The recoil ejection of H2O from the surface of rearranged form of bare monoclinic HfO2(001), then modified (added HCl: 11.4 per nm²) (kick along the outward normal to the group H2O as a whole, which has 1 O-Hf bond to the surface and whose O lies 2.31 Å below the highest atom, 1.06 nm² cell at 0 K, one trajectory after a recoil of 1.796 eV) was studied in r2SCAN molecular dynamics (remark: may be off, as the trajectory didn't conserve energy well), where its height gain of the H2O after 161.8 fs equals 3.51 Å.
The recoil ejection of H2O from the surface of HCl-modified (2.8 nm⁻²) reconstructed a-SiO2 surface with free OH (kick along the outward normal to the group H2O as a whole, which has no covalent bonds to the surface and whose O lies 0.83 Å below the highest atom, 1.45 nm² cell at 0 K, one trajectory after a recoil of 1.018 eV) was studied in r2SCAN molecular dynamics (remark: may be off, as the trajectory didn't conserve energy well; a learned potential made the glass), where its height gain of the H2O after 16.3 fs equals 0.52 Å, its height gain of the H2O after 32.8 fs equals 1.02 Å, its height gain of the H2O after 49.3 fs equals 1.50 Å, its height gain of the H2O after 68.8 fs equals 2.04 Å, its height gain of the H2O after 88.3 fs equals 2.53 Å and its height gain of the H2O after 109.3 fs equals 3.02 Å.